Simulation summary

r2SCAN+rVV10 run on hydroxylated m-ZrO2(-111), bridging OH coverage 4.5 nm⁻², reaction O-H* + HfCp2Me2 → O-Hf(C5H5)2Me* + CH4 (HfCp2Me2 = bis(cyclopentadienyl)dimethylhafnium), lateral cell area: 1.33 nm² (remark: this method missed its lab check on barriers; includes a rearrangement of the surface) finished: ΔE‡ (from the adsorbed state) = 0.42 eV
harmonic transition-state theory on r2SCAN+rVV10//rev-vdW-DF2 run on RhF* dissociation to Rh* and F* on the Rh(111) surface (remark: the same calculation in rev-vdW-DF2 missed its lab check on barriers; the slab's lower magnetic state isn't used) finished: log10 of the forward rate constant in s⁻¹ at 200 °C = 5.2, log10 of the forward rate constant in s⁻¹ at 300 °C = 6.5, log10 of the forward rate constant in s⁻¹ at 400 °C = 7.4, log10 of the reverse rate constant in s⁻¹ at 300 °C, per site at unit coverages = 11.3
PBEsol ΔSCF on r2SCAN geometries run on Ti3AlC(001)/m-HfO2(001)/Ti3AlC(001) MIM structure, Al atom (bonded to 1 O at 1.83 Å and 8 Ti at 2.67 to 3.16 Å; bonded to the added O; 4.1 Å into the electrode from the electrode's outer plane) at interstitial O (4.1 Å into the electrode from the electrode's outer plane) in a stack (remark: atoms' shifts narrowly missed their lab check; one small model of the interface; the stack's own moments are left out) finished: Al 2p core-electron binding energy (CEBE) from the Fermi level, with one-line calibration to experiment = 72.80 eV
HSE06 ΔSCF on r2SCAN geometries run on low-density amorphous InGaZnO4 (5.53 g/cm³), In atom (neighbours O at 1.97, 2.01, 2.07 and 2.20 Å; nearest metal Ga at 2.75 Å; 3.32 Å from the defect) at an O vacancy (charge +2; the missing O was bonded to 2 In and 1 Zn; nearest metals Zn at 2.8 Å, In at 2.9 Å, Zn at 3.2 Å, In at 3.3 Å and Ga at 3.6 Å) (remark: not checked against measurements; a learned potential made the glass; without the cell's charged background, about 0.2 eV higher per unit of positive charge) finished: In 3d chemical shift in binding energy, referenced to the average of all In sites in the defect-free film = 0.25 eV
rev-vdW-DF2//r2SCAN+rVV10 run on initially bare RuAl(110), after adsorbing 1.0 Br per nm², reaction HBr(g) → Br(surface) + 1/2 H2(g), 1.00 nm² cell (remark: r2SCAN+rVV10 missed its lab check; r2SCAN+rVV10's magnetism here may be an artefact) finished: mean energy of reaction for building up this coverage from zero = -1.72 eV
GGA-PBEsol run on Al3Os2 (space group I4/mmm), migration of a lattice Al atom into a neighboring V_Al site, 2.78 Å hop from Wyckoff site 2a to Wyckoff site 4e on the Al sublattice, jump vector (0, 0, 0.2) in fractional coordinates (remark: not checked against measurements) finished: migration barrier = 2.12 eV, reverse migration barrier = 0.70 eV
transition-state theory on r2SCAN+rVV10 run on bare amorphous Al2O3 surface, reaction MoF6 → MoF5* + F*, cell footprint 1.11 nm², gas pressure set to 10 Pa (remark: this method missed its lab check on sticking probabilities; a higher saddle may lie on the way; one patch of a glass that a learned potential made; the adsorbed molecule has a nearly broken bond) finished: lg(A/s⁻¹) for the forward reaction of the adsorbed reactant, T = 250 °C = 13.3, log10 of the rate constant from the adsorbed state in s⁻¹ at 250 °C = 11.8
a mean-field microkinetic model on r2SCAN+rVV10//rev-vdW-DF2 (worse than guessing on published processes) run on thermal ALD of Mo on Mo(321) from Mo(N(CH3)2)4, then O2, then H2, doses: 10 Pa for 2 s then 100 Pa for 10 s then 100 Pa for 10 s, with 5 s purges (remark: this model missed its lab check; every site acts as a step edge in the model; the model has no sink for the precursor's carbon, so any that stays limits growth; saturation is unsure, as dense layers rebuild the surface) finished: lower limit of the ALD temperature window (scanned from 50 to 400 °C) = 400 °C
PW6B95-D3(BJ)//ωB97X-D3(BJ) run on gas-phase ligand-exchange reaction Hf(CH3O)4 + Si2H6 → HfH(CH3O)3 + CH3OSiH2SiH3 (remark: not checked against measurements) finished: ΔH of reaction at 298 K = 82.9 kJ mol⁻¹
DD-RSH-CAM + a hydrogenic model with r2SCAN's band mass run on bixbyite In2O3 (space group Ia-3), Ta_{In} center, substitutional on Wyckoff letter d (multiplicity 24), surrounded by 6 oxygen atoms averaging 2.19 Å away (remark: spin-orbit coupling matters here, and is left out; less sure for a partly filled d or f shell; the host's gap may be too wide) finished: double donor level (1+/2+) above Ev = 3.58 eV, double donor level (1+/2+) below Ec = 0.10 eV, donor level (0/1+) above Ev = 3.65 eV, donor level (0/1+) below Ec = 0.03 eV
HSE run on hexagonal La2O3 (space group P-3m1), Er_{La} center finished: r_min(Er–O), charge state q = +2 = 2.17 Å, magnitude of the Er displacement from its lattice site for defect charge +2 = 0.35 Å, r_min(Er–O), charge state q = 0 = 2.22 Å, magnitude of the Er displacement from its lattice site for defect charge 0 = 0.12 Å, r_min(Er–O), charge state q = -1 = 2.20 Å, magnitude of the Er displacement from its lattice site for defect charge -1 = 0.12 Å
RPBE//rev-vdW-DF2 run on atomic H adsorbed on Ir(111) precovered with 5.8 CO per nm², 1.03 nm² cell (remark: the same calculation in rev-vdW-DF2 missed its lab check on clean surfaces) finished: H2(g)-referenced formation energy = -0.25 eV, change in adsorption energy relative to the clean surface (positive = weaker binding) = 0.13 eV